Simulation summary

We ran DFT-r2SCAN on Bi2Ca2O2Se3 (No. 12) (remark: elastically unstable) and found that its elastic tensor component C11 is 50.9 GPa, its elastic tensor component C12 is 21.7 GPa, its elastic tensor component C13 is 33.5 GPa, its elastic tensor component C22 is 98.7 GPa, its elastic tensor component C23 is 26.8 GPa and its elastic tensor component C33 is 83.6 GPa.

We ran DFT-HSE06 on Gd2CBr2 (P-3m1) and found that its calculated minimum direct energy gap is 1.05 eV.

When RuNa2TeO6 (No. 146) is calculated with r²SCAN shifted to the HSE06 gap, the ordinary index no at 589 nm (E ⊥ c) is 2.82 and the nc(589 nm) is 1.94.

When La6Ge2PSe3 (No. 12) is calculated with r²SCAN+rVV10, the elastic tensor component C44 is 68.0 GPa, the elastic tensor component C55 is 33.8 GPa, the elastic tensor component C66 is 30.2 GPa, the elastic tensor component C15 is 18.4 GPa, the elastic tensor component C25 is -8.8 GPa and the elastic tensor component C35 is -6.6 GPa.

We ran DFT-r2SCAN on Cu6TlO8Cl (No. 225) and found that its minimum Cu–O interatomic distance is 1.90 angstrom, its minimum Tl–O interatomic distance is 2.31 angstrom and its minimum Cu–Cl interatomic distance is 3.24 angstrom.

We ran DFT-r2SCAN on La5Pt2Ag (I4/mcm) (remark: metallic, and in good metals electrons carry most of the heat) and found that its B/G ratio is 6.03, its longitudinal speed of sound is 2.56 km/s, its transverse sound velocity is 0.94 km/s, its average sound velocity is 1.07 km/s, its Debye temperature (ΘD) is 103 K and its glass limit of κ_lat is 0.26 W m-1 K-1.

When FeAgBrCl3 (No. 1) is calculated with r²SCAN+U+rVV10, the net magnetic moment μ is 0.00 Bohr magnetons per atom.

We ran r²SCAN+U on V2Cr2OF6 (No. 227) and found that its cell volume per atom is 11.8 Å³ per atom.

We ran DFT-r2SCAN on Al2GaZnLa (No. 119) and found that its magnitude of CQ(Zn) is 14.8 MHz, its highest pure quadrupole resonance frequency of zinc is 4.45 MHz, its Vzz at the Ga nucleus is -5.93 ×10²¹ V/m², its asymmetry parameter of the electric field gradient at Ga is 0.00, its magnitude of CQ(Ga) is 24.5 MHz and its highest pure quadrupole resonance frequency of gallium is 12.3 MHz.

When AgSc3O (No. 63) is calculated with DFT-r2SCAN, the ⟨V_Bader⟩(Sc) is 13.0 Å^3, the ⟨V_Bader⟩(Ag) is 32.9 Å^3 and the ⟨V_Bader⟩(O) is 12.8 Å^3.

When AlCaGe (No. 194) is calculated with DFT-r2SCAN, the wavelength of the reflectance dip is 410 nm and the reflectance at the dip is 46 %.

We ran DFT-HSE06 on SnZrSe3S (No. 31) and found that its calculated minimum direct energy gap is 0.92 eV, its calculated band gap including spin-orbit coupling is 0.33 eV and its calculated smallest same-k valence-to-conduction gap with SOC is 0.82 eV.

We ran r²SCAN + spin-orbit coupling on Ag2NaAsCl6 (No. 146) and found that its magnitude of the valence-band spin splitting is 40 meV, its valence-band spin-splitting coefficient α is 0.23 eV Å, its spin splitting ΔCB is 39 meV and its conduction-band spin-splitting coefficient α is 0.33 eV Å.

When SnTe (tin telluride) (No. 160) is calculated with r²SCAN+rVV10 shifted to the HSE06 gap, the calculated offset of the absorption onset above the band gap is 0.14 eV, the lowest photon energy with direct absorption coefficient α_dir ≥ 10 μm⁻¹ is 0.84 eV, the α_dir(589 nm) is 150 per μm and the η_max of an ideal 0.5 μm thick solar cell (direct transitions only) is 6.6 %.

When SnPd6Mg5 (No. 65) is calculated with DFT-r2SCAN, the Pd-4d N(EF) per eV per Pd atom is 0.21, the Sn-5s N(EF) per eV per Sn atom is 0.095 and the Sn-5p N(EF) per eV per Sn atom is 0.61.

We ran DFT-r2SCAN on OsCuTlO5 (No. 15) and found that its minimum Os–O interatomic distance is 1.84 angstrom, its minimum Cu–O interatomic distance is 1.89 angstrom and its minimum Tl–O interatomic distance is 2.50 angstrom.

When Pd3NiLa2Ge4 (No. 115) is calculated with DFT-r2SCAN, the plasma frequency is 4.47 eV, the vF,rms is 4.91 ×10⁵ m/s, the product of resistivity and mean free path is 12.8 ×10⁻¹⁶ Ω m², the min. plasma freq. is 2.97 eV, the largest principal plasma frequency is 5.06 eV and the ρλ along the most favorable axis is 10.0 ×10⁻¹⁶ Ω m².

When AgCuB2F8 (No. 164) is calculated with DFT-r2SCAN (remark: elastically unstable), the density ρ is 3.62 g/cm³.

When Zn2PtCo (No. 123) is calculated with DFT-r2SCAN, the volume-normalised absorption cross-section of a small spherical particle in water over 400–700 nm is 16 μm²/μm³ and the volume-normalised absorption cross-section of a small spherical particle in water over 700–1350 nm is 4.4 μm²/μm³.

When Zn2Au2Mg2Sc (No. 166) is calculated with DFT-r2SCAN, the volume-normalised absorption cross-section of a small spherical particle in water over 400–700 nm is 22 μm²/μm³ and the volume-normalised absorption cross-section of a small spherical particle in water over 700–1350 nm is 4.8 μm²/μm³.

When InNi2Zr2 (No. 136) is calculated with DFT-r2SCAN, the CIE L* is 79, the a* value is 0.00, the CIE b* is 3 and the colour coordinate C* (CIELAB) is 3.

We ran DFT-r2SCAN on Na2Ba6Nb2O17P2 (No. 164) and found that its Vzz at the Na nucleus is -0.22 ×10²¹ V/m², its asymmetry parameter of the electric field gradient at Na is 0.00, its magnitude of CQ(Na) is 0.559 MHz, its highest pure quadrupole resonance frequency of sodium is 0.279 MHz, its Vzz at the Nb nucleus is -1.22 ×10²¹ V/m² and its asymmetry parameter of the electric field gradient at Nb is 0.00.

When CrPd5S (P4/mmm) is calculated with DFT-r2SCAN, the minimum Pd–S interatomic distance is 2.45 angstrom and the minimum Cr–Pd interatomic distance is 2.78 angstrom.

When Y2Sr3O6 (No. 139) is calculated with DFT-r2SCAN, the band gap pressure coefficient is 60.7 meV/GPa, the calculated volumetric deformation potential of the energy gap is -5.78 eV, the calculated rate of change of the minimum vertical gap with the natural logarithm of volume is -4.25 eV and the hydrostatic bulk modulus is 95.3 GPa.